crystal	symmetry	case	method	remark	result
La2Te4O11	#15	-	an optimally tuned hybrid with spin-orbit coupling	-	calculated bandgap 5.3 eV
FeAlB (311) surface	#51	-	DFT (r2SCAN)	on (311), C next to Al and Fe, H to B and Fe	E_FS(CH4 dissociation, adjacent fragments, r²SCAN) -0.16 eV
Lu2Sn2O7	Fd-3m	-	HSEsol	-	net spin moment 0.0 μ_B/atom
YFeAl4	#11	-	DFT (r2SCAN)	-	shear modulus G 58 GPa; Young's modulus E 143 GPa
ZrHg (211) surface	#123	-	r2SCAN+rVV10	-	γ_surf 1.7 J/m^2
PbBiFeTiO6	Imm2	-	r2SCAN+U	-	net spin moment 0.0 μ_B/atom
Fe3CoGa	#166	-	r2SCAN+rVV10	-	maximum local magnetic moment 2.87 μ_B; saturation magnetization 1.84 T; unsigned degree of spin polarisation at E_F 48 %; magnetic energy difference ΔE = E_other − E_FM (lowest-energy other order) 89 meV per magnetic atom
GdMgNi3B	P6/mmm	-	r2SCAN+rVV10	-	D_calc 7.51 g/cc; energy above the convex hull of competing phases 13 meV per atom; atomization energy per atom 4.90 eV per atom; DOS(E_F) 0.41 per eV per atom
Ga4SnSb2Se	#121	Ge replacing Sb (Ge_Sb)	a hydrogen-like model (on r2SCAN+rVV10's band mass)	a hydrogen-like estimate	acceptor level above the VBM 0.02 eV; distance of the deepest charge transition level from the closer band edge 0.02 eV
CuGaGeTe4	I-4	(211) surface	r2SCAN+rVV10	may be polar	γ_surf 0.5 J/m^2
YAlSi (112) surface	#109	-	r2SCAN+rVV10	-	γ_surf 1.2 J/m^2
Bi16O16(SO3)7(SeO3)	#1	-	hybrid DFT (HSE06)	-	bandgap calculated with spin–orbit coupling (SOC) 3.31 eV; D_calc 7.65 g/cc; energy above the convex hull of competing phases 111 meV per atom